CsPbBr3 (I4/mcm), +1.6% biaxial strain in the (110) plane by DFT-r2SCAN => lattice parameter a 8.252 Å, lattice constant c 12.24 Å, theoretical density 4.620 g/cm^3, avg. NN distance rNN 3.163 Å, shortest Pb–neighbor distance in the first coordination shell 2.982 Å, distance from lead to the furthest atom in its first coordination sphere 3.061 Å [measured: unstrained CsPbBr3 (orthorhombic, Pnma): density = 4.87 g/cm³ (300 K)]
MgMnCo2 (P4/mmm) by DFT-r2SCAN => lattice parameter a 2.863 Å, lattice constant c 6.098 Å, theoretical density 6.548 g/cm^3, avg. NN distance rNN 2.476 Å, shortest Co–neighbor distance in the first coordination shell 2.412 Å, distance from cobalt to the furthest atom in its first coordination sphere 2.863 Å